First-principles data

triclinic La2Ga3AlN6 (space group P1) / GGA-PBEsol / volume 13.7 Å³ per atom
triclinic Pb2Se7O16 (space group P1) / GGA-PBEsol / volume 17.3 Å³ per atom